Within r2SCAN+rVV10, a free-standing (101) film of 6 cation layers cut from tetragonal (P42/nmc) Hf0.5Zr0.5O2 (indexed on a 3.6 × 3.6 × 5.2 Å cell, Hf and Zr in alternate planes, bare, doped with 1 Zn for Hf and 1 O vacancy per 45 Å² cell, dopants in the outermost cation layer) (remark: not checked against measurements; the doped film is only metastable) is found to have a solution energy (taking up wurtzite ZnO and giving off monoclinic HfO2) of 0.461 eV per Zn and a change on doping in the vacuum-level step (face near the dopants minus far face) of -0.06 eV.